Computed values

scandium manganese carbide ScMn2C2 [Fddd]
functional: DFT-r2SCAN
11 component of the elastic stiffness tensor in Voigt notation: 342 GPa
12 component of the elastic stiffness tensor in Voigt notation: 120 GPa
13 component of the elastic stiffness tensor in Voigt notation: 160 GPa
22 component of the elastic stiffness tensor in Voigt notation: 426 GPa
23 component of the elastic stiffness tensor in Voigt notation: 102 GPa
33 component of the elastic stiffness tensor in Voigt notation: 313 GPa

intermetallic SrYPt2Zn2 [P-3m1]
functional: DFT-r2SCAN
average QTAIM charge of Sr: 1.42 e
average QTAIM charge of Y: 1.79 e
average QTAIM charge of Pt: -1.60 e
average QTAIM charge of Zn: 0.00 e

intermetallic LaCu2Ga2 [I4/mmm]
functional: DFT-r2SCAN
average QTAIM charge of La: 1.53 e
average QTAIM charge of Cu: -0.42 e
average QTAIM charge of Ga: -0.34 e

Y4BiPTe2 [P2/m]
functional: r2SCAN+rVV10
average QTAIM charge of Y: 1.71 e
average QTAIM charge of Bi: -1.77 e
average QTAIM charge of P: -2.14 e
average QTAIM charge of Te: -1.47 e